| Crystal | Space group | Case | Theory | Remark | ΔEf [eV/atom] |
|---|---|---|---|---|---|
| Ta3Al2C | P4132 | - | DFT-LDA | - | -0.50 |
| TaFeCo2As2 | Pmc21 | - | rMS-RPBEl | doubtful: it includes the strain energy of another functional's geometry | -0.30 |
| Co3Cu3Ni2 | P2/m | - | SCAN+rVV10 | doubtful: it includes the strain energy of another functional's geometry | 0.07 |
| CoNi2Sb | P4/mmm | - | HSE06 hybrid DFT | - | 0.11 |
| NbMoS4 | Pmmn | isolated sheet, layer count 1 | rev-vdW-DF2 | - | -1.04 |
| MgBe2Se3 | Cc | - | MACE-MPA-0 (machine-learned potential) | - | -0.91 |
| Hf2SSe3 | Pmn21 | isolated sheet, layer count 1 | r²SCAN+D3(BJ) | - | -1.55 |
| K3NaAu2Bi2 | Pm | - | PET-OMat-S (machine-learned potential) | - | -0.41 |
| InPS2Se2 | C2 | - | GGA-PBEsol | - | -0.31 |
| Hf3Zr6N | Cmc21 | - | optB88-vdW | doubtful: it includes the strain energy of another functional's geometry | -0.46 |
| Ti2ZnAl3 | P63/mmc | - | r2SCAN meta-GGA | - | -0.40 |
| SrLa4Te5 | I4/mmm | - | MACE-MPA-0 (machine-learned potential) | - | -1.64 |
| TiNbSe4 | C2/m | - | DFT-LDA | doubtful: it includes the strain energy of another functional's geometry | -0.81 |
| In3B2PAs4 | Imm2 | - | r²SCAN+SOC | doubtful: it includes the strain energy of another functional's geometry | 0.04 |
| Y6P2As3Sb | C2/m | - | GGA-PBEsol | - | -1.53 |
| Rb2AgCoCl6 | P-3m1 | - | TM | doubtful: it includes the strain energy of another functional's geometry | -1.26 |